- UVP (space group Pnma): r²SCAN principal component of the electric field gradient at the vanadium site 2.31 ×10²¹ V/m², ηQ(V) 0.68, abs(CQ) for V 2.91 MHz, highest V NQR frequency 0.592 MHz, principal component of the electric field gradient at the phosphorus site 0.91 ×10²¹ V/m², ηQ(P) 0.38
- TaAl (space group Cmcm): r²SCAN D(EF) with spin-orbit interaction 0.46 per eV per atom, cohesive energy per atom with spin-orbit coupling (SOC) 5.82 eV/atom